First-principles data

Pb2Sn2CaS5 (Imm2) by r2SCAN+rVV10 (remark: doubtful: the cell and its end members may not have kept one structure) -> CaPb4S5–CaSn4S5 mixing energy (Immm endmembers as reference) 2.214 meV atom⁻¹